| compound | symmetry | system | functional | share of the ballistic conductance (layer 18 from the top, Si) [%] | share of the ballistic conductance (layer 19 from the top, Si) [%] | share of the ballistic conductance (layer 20 from the top, Si) [%] |
|---|---|---|---|---|---|---|
| orthorhombic titanium disilicide | #70 | freestanding (111) thin film (t = 1.24 nm), a < b < c setting, 20 atomic layers, Si-terminated on both faces with the cut 0.28 Å above the next Si layer, ordered H adlayer of 4.4 atoms/nm² on the top face, 300 K, current along [1$\bar{1}$0], projected onto atomic spheres | r2SCAN meta-GGA | 2.4 | 3.1 | 2.4 |